First-principles data

## NaNb3O8 [C2/c]
PBEsol results
enthalpy of formation: -2.66 eV/atom